First-principles data

Q: What does r2SCAN ΔSCF on r2SCAN+rVV10 geometries give for a Ta atom (bonded to 5 N) of intact adsorbed Ta(NMe2)5 on TiSi2(001) (Strukturbericht C54, clean surface) (surface coverage 0.64 nm⁻²) (remark: not checked against measurements; the thin slab distorts; the surface is metastable, as it has a lower form; at best metastable, as a reacted form is lower; a charge-transfer final state, so the main line may lie higher; less sure for a transition metal in a compound)?
A: The core-level Ta 4f7/2 binding-energy shift (relative to Ta bonded to 5 N in gaseous Ta(NMe2)5, after adding the adsorbate-free surface's work function) is -0.63 eV and the final-state (screening) part of the Ta 4f7/2 shift (relative to Ta bonded to 5 N in gaseous Ta(NMe2)5, after adding the adsorbate-free surface's work function) is -1.71 eV.

Q: What does r2SCAN ΔSCF on r2SCAN+rVV10 geometries give for a surface Ta atom (bonded to 5 N, and to N of the adsorbate; 0.4 Å below the adsorbate-free surface's top heavy atom; one of 2 alike) beside intact adsorbed W(NtBu)2(NMe2)2 on clean (100) facet of the cubic polymorph of TaN (distorted structure) (surface coverage 0.65 nm⁻²) (remark: its lab check passed, but had no case like this; the thin slab distorts; the surface is metastable, as it has a lower form; the slab is probably too thin, so it may be 0.4 eV off; at best metastable, as a reacted form is lower; a bond of the surface opens)?
A: The core-level Ta 4f7/2 binding-energy shift (relative to the substrate's own line) is -0.13 eV, the initial-state part of the Ta 4f7/2 shift (relative to the substrate's own line) is -0.23 eV and the final-state (screening) part of the Ta 4f7/2 shift (relative to the substrate's own line) is 0.10 eV.

Q: What does PBEsol ΔSCF on r2SCAN+rVV10 geometries give for a Ta atom (in C12H29N3Ta; bonded to 3 N, and to N of the surface) of the adsorbed product of the step N-H* + Ta(NtBu)(NEt2)3 → N-Ta(NtBu)(NEt2)2* + HNEt2 on β-Si3N4(0001) (6.0 NH2/nm², 6.0 NH/nm²) (surface coverage 0.67 nm⁻²) (remark: not checked against measurements; the product may have lower forms; less sure for a transition metal in a compound)?
A: The core-level Ta 4f7/2 binding-energy shift (relative to Ta bonded to 4 N in gaseous Ta(NtBu)(NEt2)3) is -0.60 eV.

Q: What does PBEsol ΔSCF on r2SCAN+rVV10 geometries give for a Ta atom (bonded to 5 N, and to O of the surface) of intact adsorbed Ta(NMe2)5 on pristine monoclinic ZrO2(-111) (surface coverage 0.75 nm⁻²) (remark: not checked against measurements; partly dissociated, with a bond stretched by over 18%; less sure for a transition metal in a compound)?
A: The core-level Ta 4f7/2 binding-energy shift (relative to Ta bonded to 5 N in gaseous Ta(NMe2)5) is 0.80 eV.

Task: estimate the HSE06 ΔSCF on r2SCAN+rVV10 geometries result for a Ta atom (in C16H41N4Ta; bonded to 4 N, and to O of the surface) of reacted Ta(NtBu)(NEt2)3 (turned into C16H41N4Ta (with H2 from the slab, on O)) on amorphous Al2O3 with 7.2 OH groups/nm² (surface coverage 0.45 nm⁻²) (remark: not checked against measurements; one small patch, and a learned potential made the glass; the surface is metastable, as it has a lower form; other products may be lower; less sure for a transition metal in a compound).
Answer: core-level Ta 4f7/2 binding-energy shift (relative to Ta bonded to 4 N in gaseous Ta(NtBu)(NEt2)3) 0.79 eV